DFT results

Calculations on Bi6MoO12 [R-3] with DD-r2SCANH yield a calculated maximum bandgap in the neighbourhood of the Fermi energy of 3.171 eV and a calculated energy of the lowest unoccupied state relative to the highest occupied state of 3.171 eV.
With r2SCAN, we obtain for the (11-20) surface of AlBNP [P3m1] (film thickness 7.9 Å) a calculated lowest direct band-gap energy E_dir of 2.095 eV.
With PBEsol, we obtain for Se substituting for O (site 1 of 2) in La3LuO6 [R-3] (1 in 24) a calculated maximum bandgap in the neighbourhood of the Fermi energy of 3.225 eV and a calculated energy of the lowest unoccupied state relative to the highest occupied state of 3.225 eV.
Calculations on the Ru-Co-Ag compound Ru2CoAg [P3m1] with PBEsol yield a net magnetic moment μ of 0.35 Bohr magnetons per atom.
Calculations on Fe-site Ni (NiFe) in iron monoboride (FeB) [Cmcm] (substitution level 1/12) with PBEsol yield a substitutional energy of 0.29 eV.
Calculations on a film, in (11-20) orientation, of rubidium hexafluororuthenate(V) (RbRuF6) (thickness ~8 Å, Br replacing the outermost F atoms) with HSE06 yield a net magnetic moment μ of 0.38 Bohr magnetons per atom.
Calculations on O-site S (SO) (site 7 of 8) in AgNb3O8 (silver niobium oxide) [Cm] (S doping level: 4.17%) with HISS yield a calculated maximum bandgap in the neighbourhood of the Fermi energy of 3.720 eV and a calculated energy of the lowest unoccupied state relative to the highest occupied state of 3.720 eV.
With PET-OMat-S (machine-learned potential), we obtain for the (110) surface of Rh-Cu compound Rh3Cu4 [I4/mmm] (film thickness 5.7 Å) a γ_surf of 1.95 J/m2.
With N12-SX, we obtain for AgCu2PSe4 [I-42m] a calculated lowest direct band-gap energy E_dir of 1.269 eV.
With HSE06, we obtain for the (010) surface of InAlBP3 [Imm2] (film thickness 9.2 Å) an ionization energy of 5.04 eV.
Calculations on YWO4 (yttrium tungsten oxide) [C2/c] with HSE06 yield a density of electronic states g(E) within roughly 0.4 eV on either side of the Fermi level of 0.185 states/eV per atom.
Calculations on the (11-20) surface of Rh3Zn2Sb (rhodium zinc antimonide) [P-3m1] (film thickness 8.7 Å) with WC yield a density of electronic states g(E) within roughly 0.2 eV on either side of the Fermi level of 0.491 states/eV per atom.